Simulation summary

At the HSE06 (partly with r2SCAN force constants) + T-matrix and Boltzmann transport level, substitutional Pt on the Al site in alpha-aluminium oxide (charge +1, no free-carrier scattering, 1e20 defects/cm³) (remark: the same calculation in r2SCAN missed its lab check on dopants that give free carriers) shows an average phonon-defect scattering rate at 2 THz due to the mass difference only of 5.3 ns⁻¹, an average phonon-defect scattering rate at 3 THz due to the mass difference only of 100 ns⁻¹, an average phonon-defect scattering rate at 4 THz due to the mass difference only of 540 ns⁻¹, an average phonon-defect scattering rate at 6 THz due to the mass difference only of 79 ns⁻¹, an average phonon-defect scattering rate at 8 THz due to the mass difference only of 68 ns⁻¹ and an average phonon-defect scattering rate at 12 THz due to the mass difference only of 42 ns⁻¹.

According to HSE06 (partly with r2SCAN force constants) + T-matrix and Boltzmann transport, substitutional Ga on the In site in bixbyite indium sesquioxide (S6-symmetric In site, neutral, 1e20 defects/cm³) (remark: the same calculation in r2SCAN missed its lab check) has an average phonon-defect scattering rate at 0.5 THz due to the mass difference only of 0.0022 ns⁻¹, an average phonon-defect scattering rate at 1 THz due to the mass difference only of 0.035 ns⁻¹, an average phonon-defect scattering rate at 1.5 THz due to the mass difference only of 0.18 ns⁻¹, an average phonon-defect scattering rate at 2 THz due to the mass difference only of 0.62 ns⁻¹, an average phonon-defect scattering rate at 3 THz due to the mass difference only of 6.8 ns⁻¹ and an average phonon-defect scattering rate at 4 THz due to the mass difference only of 17 ns⁻¹.

At the HSE06 (partly with r2SCAN force constants) + T-matrix and Boltzmann transport level, Cl on P's site in zinc-blende InP in F-43m (charge +2, no free-carrier scattering, 1e20 defects/cm³) (remark: the same calculation in r2SCAN missed its lab check on dopants that give free carriers) shows an average phonon-defect scattering rate at 0.5 THz due to the mass difference only of 6.8e-05 ns⁻¹, an average phonon-defect scattering rate at 1 THz due to the mass difference only of 0.0014 ns⁻¹, an average phonon-defect scattering rate at 1.5 THz due to the mass difference only of 0.011 ns⁻¹, an average phonon-defect scattering rate at 2 THz due to the mass difference only of 0.061 ns⁻¹ and an average phonon-defect scattering rate at 3 THz due to the mass difference only of 0.040 ns⁻¹.

At the PBEsol (partly with r2SCAN force constants) + T-matrix and Boltzmann transport level, Mg on Ge's site in zinc-blende GeSi in F-43m (ordered model, neutral, 2 unpaired electrons, 1e20 defects/cm³) (remark: the same calculation in r2SCAN missed its lab check; leaves out scattering by the defect's spin or reorientation; the change in the bonds probably reaches beyond the atoms calculated; rough, as its electronic state depends on the k-points; the real, disordered material conducts heat much less well) shows an average phonon-defect scattering rate at 0.5 THz due to the mass difference only of 0.0052 ns⁻¹, an average phonon-defect scattering rate at 1 THz due to the mass difference only of 0.085 ns⁻¹, an average phonon-defect scattering rate at 1.5 THz due to the mass difference only of 0.45 ns⁻¹, an average phonon-defect scattering rate at 2 THz due to the mass difference only of 1.9 ns⁻¹, an average phonon-defect scattering rate at 3 THz due to the mass difference only of 21 ns⁻¹ and an average phonon-defect scattering rate at 4 THz due to the mass difference only of 51 ns⁻¹.

At the HSE06 (partly with r2SCAN force constants) + T-matrix and Boltzmann transport level, substitutional Mo on the B site in cubic BN (boron nitride) in F4̄3m (charge +1, 2 unpaired electrons, no free-carrier scattering, 1e20 defects/cm³) (remark: the same calculation in r2SCAN missed its lab check on dopants that give free carriers; leaves out scattering by the defect's spin or reorientation; from a small supercell, whose images affect the defect strongly) shows an average phonon-defect scattering rate at 3 THz due to the mass difference only of 1.4 ns⁻¹, an average phonon-defect scattering rate at 4 THz due to the mass difference only of 6.1 ns⁻¹, an average phonon-defect scattering rate at 6 THz due to the mass difference only of 130 ns⁻¹, an average phonon-defect scattering rate at 8 THz due to the mass difference only of 580 ns⁻¹, an average phonon-defect scattering rate at 12 THz due to the mass difference only of 82 ns⁻¹ and an average phonon-defect scattering rate at 16 THz due to the mass difference only of 61 ns⁻¹.

According to r2SCAN + T-matrix and Boltzmann transport, substitutional Sb on the Ga site in α-gallia (charge +2, no free-carrier scattering, 1e20 defects/cm³) (remark: this method missed its lab check on dopants that give free carriers) has an average phonon-defect scattering rate at 1.5 THz due to the mass difference only of 0.16 ns⁻¹, an average phonon-defect scattering rate at 2 THz due to the mass difference only of 0.65 ns⁻¹, an average phonon-defect scattering rate at 3 THz due to the mass difference only of 8.2 ns⁻¹, an average phonon-defect scattering rate at 4 THz due to the mass difference only of 35 ns⁻¹, an average phonon-defect scattering rate at 6 THz due to the mass difference only of 23 ns⁻¹ and an average phonon-defect scattering rate at 8 THz due to the mass difference only of 24 ns⁻¹.

According to r2SCAN + T-matrix and Boltzmann transport, substitutional Be on the Hf site in monoclinic hafnium dioxide in P2₁/c (charge -2, Be relaxed off the site, like an interstitial beside a vacancy, no free-carrier scattering, 1e20 defects/cm³) (remark: this method missed its lab check on dopants that give free carriers; the host's anharmonic force constants fit less well than usual) has an average phonon-defect scattering rate at 1.5 THz due to the mass difference only of 0.89 ns⁻¹, an average phonon-defect scattering rate at 2 THz due to the mass difference only of 2.6 ns⁻¹, an average phonon-defect scattering rate at 3 THz due to the mass difference only of 14 ns⁻¹, an average phonon-defect scattering rate at 4 THz due to the mass difference only of 39 ns⁻¹, an average phonon-defect scattering rate at 6 THz due to the mass difference only of 53 ns⁻¹ and an average phonon-defect scattering rate at 8 THz due to the mass difference only of 16 ns⁻¹.

According to HSE06 (partly with r2SCAN force constants) + T-matrix and Boltzmann transport, Ti on Al's site in zinc-blende AlAs in F-43m (charge +1, no free-carrier scattering, 1e20 defects/cm³) (remark: the same calculation in r2SCAN missed its lab check on dopants that give free carriers) has an average phonon-defect scattering rate at 0.5 THz due to the mass difference only of 0.0012 ns⁻¹, an average phonon-defect scattering rate at 1 THz due to the mass difference only of 0.023 ns⁻¹, an average phonon-defect scattering rate at 1.5 THz due to the mass difference only of 0.16 ns⁻¹, an average phonon-defect scattering rate at 2 THz due to the mass difference only of 0.84 ns⁻¹, an average phonon-defect scattering rate at 3 THz due to the mass difference only of 7.1 ns⁻¹ and an average phonon-defect scattering rate at 4 THz due to the mass difference only of 4.6 ns⁻¹.

At the HSE06 (partly with r2SCAN force constants) + T-matrix and Boltzmann transport level, substitutional Ti in diamond-cubic germanium in Fd3̄m (neutral, 1e20 defects/cm³) (remark: the same calculation in r2SCAN missed its lab check; from a small supercell, whose images affect the defect strongly) shows an average phonon-defect scattering rate at 0.5 THz due to the mass difference only of 0.0012 ns⁻¹, an average phonon-defect scattering rate at 1 THz due to the mass difference only of 0.021 ns⁻¹, an average phonon-defect scattering rate at 1.5 THz due to the mass difference only of 0.13 ns⁻¹, an average phonon-defect scattering rate at 2 THz due to the mass difference only of 0.93 ns⁻¹, an average phonon-defect scattering rate at 3 THz due to the mass difference only of 4.8 ns⁻¹ and an average phonon-defect scattering rate at 4 THz due to the mass difference only of 4.3 ns⁻¹.

According to r2SCAN + T-matrix and Boltzmann transport, substitutional O on the N site in w-aluminium nitride (charge +1, no free-carrier scattering, 1e20 defects/cm³) (remark: this method missed its lab check on dopants that give free carriers) has an average phonon-defect scattering rate at 2 THz due to the mass difference only of 0.00060 ns⁻¹, an average phonon-defect scattering rate at 3 THz due to the mass difference only of 0.0031 ns⁻¹, an average phonon-defect scattering rate at 4 THz due to the mass difference only of 0.0098 ns⁻¹, an average phonon-defect scattering rate at 6 THz due to the mass difference only of 0.057 ns⁻¹, an average phonon-defect scattering rate at 8 THz due to the mass difference only of 0.28 ns⁻¹ and an average phonon-defect scattering rate at 12 THz due to the mass difference only of 0.17 ns⁻¹.

According to PBEsol (partly with r2SCAN force constants) + T-matrix and Boltzmann transport, substitutional Sc on the Si site in 4H-carborundum (4H polytype, quasi-cubic (k) Si site, charge -1, no free-carrier scattering, 1e20 defects/cm³) (remark: the same calculation in r2SCAN missed its lab check on dopants that give free carriers; from a small supercell, whose images affect the defect strongly) has an average phonon-defect scattering rate at 2 THz due to the mass difference only of 0.031 ns⁻¹, an average phonon-defect scattering rate at 3 THz due to the mass difference only of 0.18 ns⁻¹, an average phonon-defect scattering rate at 4 THz due to the mass difference only of 0.67 ns⁻¹, an average phonon-defect scattering rate at 6 THz due to the mass difference only of 6.6 ns⁻¹, an average phonon-defect scattering rate at 8 THz due to the mass difference only of 43 ns⁻¹ and an average phonon-defect scattering rate at 12 THz due to the mass difference only of 26 ns⁻¹.

According to PBEsol (partly with r2SCAN force constants) + T-matrix and Boltzmann transport, substitutional Ge on the Ga site in zinc-blende gallium monophosphide in F4̄3m (charge +1, no free-carrier scattering, 1e20 defects/cm³) (remark: the same calculation in r2SCAN missed its lab check on dopants that give free carriers) has an average phonon-defect scattering rate at 0.5 THz due to the mass difference only of 1.9e-05 ns⁻¹, an average phonon-defect scattering rate at 1 THz due to the mass difference only of 0.00036 ns⁻¹, an average phonon-defect scattering rate at 1.5 THz due to the mass difference only of 0.0025 ns⁻¹, an average phonon-defect scattering rate at 2 THz due to the mass difference only of 0.015 ns⁻¹ and an average phonon-defect scattering rate at 3 THz due to the mass difference only of 0.21 ns⁻¹.

According to HSE06 (partly with r2SCAN force constants) + T-matrix and Boltzmann transport, substitutional P on the Si site in β-trisilicon tetranitride in P6₃/m (charge -1, P relaxed off the site, like an interstitial beside a vacancy, no free-carrier scattering, 1e20 defects/cm³) (remark: the same calculation in r2SCAN missed its lab check on dopants that give free carriers; this method makes the pure crystal's conductivity far too high) has an average phonon-defect scattering rate at 2 THz due to the mass difference only of 0.0014 ns⁻¹, an average phonon-defect scattering rate at 3 THz due to the mass difference only of 0.0095 ns⁻¹, an average phonon-defect scattering rate at 4 THz due to the mass difference only of 0.024 ns⁻¹, an average phonon-defect scattering rate at 6 THz due to the mass difference only of 0.18 ns⁻¹, an average phonon-defect scattering rate at 8 THz due to the mass difference only of 0.63 ns⁻¹ and an average phonon-defect scattering rate at 12 THz due to the mass difference only of 0.77 ns⁻¹.

At the PBEsol (partly with r2SCAN force constants) + T-matrix and Boltzmann transport level, substitutional Sn on the P site in zinc-blende boron monophosphide in F4̄3m (charge -1, no free-carrier scattering, 1e20 defects/cm³) (remark: the same calculation in r2SCAN missed its lab check on dopants that give free carriers) shows an average phonon-defect scattering rate at 1.5 THz due to the mass difference only of 0.36 ns⁻¹, an average phonon-defect scattering rate at 2 THz due to the mass difference only of 1.4 ns⁻¹, an average phonon-defect scattering rate at 3 THz due to the mass difference only of 13 ns⁻¹, an average phonon-defect scattering rate at 4 THz due to the mass difference only of 130 ns⁻¹, an average phonon-defect scattering rate at 6 THz due to the mass difference only of 120 ns⁻¹ and an average phonon-defect scattering rate at 8 THz due to the mass difference only of 72 ns⁻¹.

At the r2SCAN + T-matrix and Boltzmann transport level, H on O's site in wurtzite ZnO in P63mc (charge +1, no free-carrier scattering, 1e20 defects/cm³) (remark: this method missed its lab check on dopants that give free carriers; the longest shear waves are probably too slow; rough, as an atom is too loosely held to be harmonic) shows an average phonon-defect scattering rate at 0.5 THz due to the mass difference only of 0.00063 ns⁻¹ and an average phonon-defect scattering rate at 1 THz due to the mass difference only of 0.0086 ns⁻¹.

At the PBEsol (partly with r2SCAN force constants) + T-matrix and Boltzmann transport level, substitutional B on the P site in zinc-blende aluminum monophosphide (charge -2, no free-carrier scattering, 1e20 defects/cm³) (remark: the same calculation in r2SCAN missed its lab check on dopants that give free carriers) shows an average phonon-defect scattering rate at 1 THz due to the mass difference only of 0.022 ns⁻¹, an average phonon-defect scattering rate at 1.5 THz due to the mass difference only of 0.12 ns⁻¹, an average phonon-defect scattering rate at 2 THz due to the mass difference only of 0.41 ns⁻¹, an average phonon-defect scattering rate at 3 THz due to the mass difference only of 3.3 ns⁻¹, an average phonon-defect scattering rate at 4 THz due to the mass difference only of 14 ns⁻¹ and an average phonon-defect scattering rate at 6 THz due to the mass difference only of 39 ns⁻¹.